{"formula": "SrPdBr6", "sg": "R-3, No. 148", "case": "+2% uniaxial strain along [1-100]", "xc": "DFT-LDA", "total energy per atom referenced to zero strain [meV per atom]": 0.706, "uniaxial stress (+ tensile, − compressive) [GPa]": 0.382}
{"formula": "LiAgAl2Sn2Se8", "sg": "Imm2, No. 44", "case": "+1.5% uniaxial strain along [001]", "xc": "GGA-PBEsol", "total energy per atom referenced to zero strain [meV per atom]": 0.554, "uniaxial stress (+ tensile, − compressive) [GPa]": 0.530}
{"formula": "Zr2Co2Li", "sg": "Immm, No. 71", "case": "-3% uniaxial strain along [010], other dimensions held", "xc": "MS2", "total energy per atom referenced to zero strain [meV per atom]": 8.891, "uniaxial stress (+ tensile, − compressive) [GPa]": -6.225}
{"formula": "LaYFe2CGe2", "sg": "Cm, No. 8", "case": "+1% uniaxial strain along [100], other dimensions held", "xc": "PET-OMat-S (machine-learned potential)", "total energy per atom referenced to zero strain [meV per atom]": 1.133, "uniaxial stress (+ tensile, − compressive) [GPa]": 2.086}